We ran r2SCAN on Cl occupying the oxygen site in a-InGaZnO4 cooled from the melt at 270 K/ps (at the oxygen position bound to zinc at 1.89, 1.95 and 2.10 Å and to indium at 2.17 Å before defect formation) (remark: a learned potential made the glass; not checked against measurements; one site in one model; includes a lasting rearrangement of the glass) and found that its reaction energy Er for occupying the vacant O site from ½Cl2 (charge state going from 0 to +1, electron chemical potential at the CBM, negative if downhill) is -2.84 eV and its reaction energy Er for occupying the vacant O site from ½Cl2 (charge state going from +2 to +1, electron chemical potential at the CBM, negative if downhill) is -3.04 eV.